Calculated properties

| Crystal | Case | Functional | Remark | Energy relative to the wurtzite phase [meV per formula unit] |
|---|---|---|---|---|
| rock salt Al0.67Sc0.33N with compensating vacancies on 2.08% of the cation sites and compensating vacancies on 2.08% of the N sites | relaxed lattice parameters and positions (zero stress), one Al31Sc16N47 SQS, no configurational averaging | r2SCAN+rVV10 | this method missed its lab check | 60.8 |
| zb-AlN:Mg,Mo with Mg on 25% and Mo on 8.33% of cation sites | relaxed lattice parameters and positions (zero stress), one Al32Mg12Mo4N48 SQS, no configurational averaging | LDA | not checked against measurements | 6.0 |
| AlN, layered hexagonal, buckling suppressed by constraint, cation-site dopants Ca (25%) and Ta (12.5%) | relaxed lattice parameters and positions (zero stress), one Al30Ca12Ta6N48 SQS, no configurational averaging | PBEsol | not checked against measurements | 115.5 |
| La-doped layered hexagonal Al0.75Sc0.25N (4.17% of cation sites, layers held flat) | relaxed lattice parameters and positions (zero stress), one Al34Sc12La2N48 SQS, no configurational averaging | LDA | not checked against measurements | 125.8 |
| cation-deficient rocksalt Al0.67Sc0.33N with 6.25% Hf and 2.08% compensating vacancies on the cation sublattice | relaxed lattice parameters and positions (zero stress), one Al28Sc16Hf3N48 SQS, no configurational averaging | PBEsol | the same calculation in r2SCAN+rVV10 missed its lab check | -13.1 |
| La-doped layered hexagonal GaN (4.17% of cation sites, layers held flat) | relaxed lattice parameters and positions (zero stress), one Ga46La2N48 SQS, no configurational averaging | HSE06 on r2SCAN+rVV10 geometries | not checked against measurements | 467.9 |
| layered hexagonal (held flat) Ga0.75Sc0.25N with Gd on 4.17% of the cation sites | stress-free, one quasi-random Ga34Sc12Gd2N48 cell | r2SCAN+rVV10 | not checked against measurements | 249.6 |
| In-doped rocksalt AlN with 8.33% of the cation sites substituted | relaxed lattice parameters and positions (zero stress), one Al44In4N48 SQS, no configurational averaging | HSE06 on r2SCAN+rVV10 geometries | the same calculation in r2SCAN+rVV10 missed its lab check | 404.7 |
| B3-type ZnO with Mg at 33.3% cation-site occupancy | relaxed lattice parameters and positions (zero stress), one Zn32Mg16O48 SQS, no configurational averaging | r2SCAN | not checked against measurements | 28.8 |
| ZB Al0.67Sc0.33N containing germanium dopants on 18.8% of cation sites and compensating cation vacancies at a site fraction of 6.25% | relaxed lattice parameters and positions (zero stress), one Al20Sc16Ge9N48 SQS, no configurational averaging | HSE06 on r2SCAN+rVV10 geometries | not checked against measurements | 100.3 |
| B3-type Al0.67Sc0.33N with Gd at 8.33% cation-site occupancy | relaxed lattice parameters and positions (zero stress), one Al28Sc16Gd4N48 SQS, no configurational averaging | HSE06 on r2SCAN+rVV10 geometries | not checked against measurements | 131.5 |
| rock salt ZnO with Ca on 25% of the cation sites | stress-free, one quasi-random Zn36Ca12O48 cell | PBEsol | the same calculation in r2SCAN+rVV10 missed its lab check | 103.1 |
| Gd-doped layered hexagonal Al0.83Sc0.17N (2.08% of cation sites, layers held flat) | relaxed lattice parameters and positions (zero stress), one Al39Sc8GdN48 SQS, no configurational averaging | HSE06 on r2SCAN+rVV10 geometries | not checked against measurements | 150.0 |
| layered hexagonal (held flat) AlN with Mg on 8.33% of the cation sites and O on 8.33% of the anion sites | stress-free, one quasi-random Al44Mg4N44O4 cell | PBEsol | not checked against measurements | 150.2 |
| zinc-blende phase of Al0.75Sc0.25N in which zinc substitutes for 8.33% of the cations and oxygen for 8.33% of the anions | relaxed lattice parameters and positions (zero stress), one Al32Sc12Zn4N44O4 SQS, no configurational averaging | LDA | not checked against measurements | 92.0 |
| In-doped rocksalt Al0.75Sc0.25N with 2.08% of the cation sites substituted | relaxed lattice parameters and positions (zero stress), one Al35Sc12InN48 SQS, no configurational averaging | HSE06 on r2SCAN+rVV10 geometries | the same calculation in r2SCAN+rVV10 missed its lab check | 179.9 |
| rock salt GaN with Zr on 12.5% of the cation sites and compensating vacancies on 4.17% of the cation sites | stress-free, one quasi-random Ga40Zr6N48 cell | r2SCAN | the same calculation in r2SCAN+rVV10 missed its lab check | 635.2 |
| B-doped layered hexagonal Al0.75Sc0.25N (2.08% of cation sites, layers held flat) | relaxed lattice parameters and positions (zero stress), one Al35Sc12BN48 SQS, no configurational averaging | r2SCAN+rVV10 | not checked against measurements | 117.4 |
| La-doped layered hexagonal Al0.75Sc0.25N (16.7% of cation sites, layers held flat) | relaxed lattice parameters and positions (zero stress), one Al28Sc12La8N48 SQS, no configurational averaging | LDA | not checked against measurements | 137.5 |
| B3-type AlN with Lu at 41.7% cation-site occupancy | relaxed lattice parameters and positions (zero stress), one Al28Lu20N48 SQS, no configurational averaging | LDA | not checked against measurements | 101.9 |
| rock-salt Al0.75Sc0.25N co-doped with 2.08 at.% Zn and 2.08 at.% Si (cation basis) | relaxed lattice parameters and positions (zero stress), one Al34Sc12SiZnN48 SQS, no configurational averaging | LDA | the same calculation in r2SCAN+rVV10 missed its lab check | 74.7 |
| layered-hexagonal Al0.75Sc0.25N (constrained flat) with O at a 12.5% anion-site fraction and cation vacancies at a 4.17% cation-site fraction for charge balance | relaxed lattice parameters and positions (zero stress), one Al34Sc12N42O6 SQS, no configurational averaging | LDA | not checked against measurements | 69.3 |
| layered hexagonal phase of GaN with hafnium on 12.5% of the cation sites and a compensating cation-vacancy concentration of 4.17% of those sites, constrained to stay flat | relaxed lattice parameters and positions (zero stress), one Ga40Hf6N48 SQS, no configurational averaging | LDA | not checked against measurements | 298.0 |
| rock-salt GaN co-doped with 8.33 at.% Mg and 4.17 at.% Nb (cation basis) | relaxed lattice parameters and positions (zero stress), one Ga42Mg4Nb2N48 SQS, no configurational averaging | HSE06 on r2SCAN+rVV10 geometries | the same calculation in r2SCAN+rVV10 missed its lab check | 779.1 |